Simulation summary

According to r²SCAN+rVV10, CsLiSr2I6 (space group R3) has an average Cs Bader charge of 0.83 e, an average Li Bader charge of 0.92 e, an average Sr Bader charge of 1.55 e and an average I Bader charge of -0.81 e. According to r2SCAN, YCuSnSeS2 (space group Cmcm) has an average Y Bader charge of 1.97 e, an average Cu Bader charge of 0.34 e, an average Sn Bader charge of 1.11 e, an average Se Bader charge of -1.08 e and an average S Bader charge of -1.18 e. At the r²SCAN+rVV10 level, BaWS4 (space group P21/c) shows an average Ba Bader charge of 1.55 e, an average W Bader charge of 1.85 e and an average S Bader charge of -0.85 e. According to r2SCAN, La3Pd4Zn2 (space group C2/m) has an average La Bader charge of 1.42 e, an average Pd Bader charge of -1.04 e and an average Zn Bader charge of -0.05 e. At the r²SCAN+rVV10 level, CsSrTaSe4 (space group P21/m) shows an average Cs Bader charge of 0.82 e, an average Sr Bader charge of 1.54 e, an average Ta Bader charge of 1.80 e and an average Se Bader charge of -1.04 e. At the r2SCAN level, Ca2Ag2Ge (space group C2/c) shows an average Ca Bader charge of 1.37 e, an average Ag Bader charge of -0.78 e and an average Ge Bader charge of -1.18 e. According to r2SCAN, CrVSe3 (space group R-3) has an average Cr Bader charge of 1.24 e, an average V Bader charge of 1.40 e and an average Se Bader charge of -0.88 e. According to r2SCAN, Sr12Zn6Al (space group Im-3) has an average Sr Bader charge of 1.11 e, an average Zn Bader charge of -1.57 e and an average Al Bader charge of -2.85 e. At the r²SCAN+rVV10 level, AgInS2 (space group Pmn21) shows an average Ag Bader charge of 0.42 e, an average In Bader charge of 1.31 e and an average S Bader charge of -0.86 e. At the r²SCAN+rVV10 level, Cs2BeHfTe4 (space group Fddd) shows an average Cs Bader charge of 0.80 e, an average Be Bader charge of 1.52 e, an average Hf Bader charge of 1.71 e and an average Te Bader charge of -1.21 e. At the r2SCAN level, Nb5Se2S2 (space group C2/m) shows an average Nb Bader charge of 0.91 e, an average Se Bader charge of -1.03 e and an average S Bader charge of -1.25 e. At the r2SCAN level, Ba5Zn5In (space group P-6m2) shows an average Ba Bader charge of 1.03 e, an average Zn Bader charge of -0.61 e and an average In Bader charge of -2.10 e.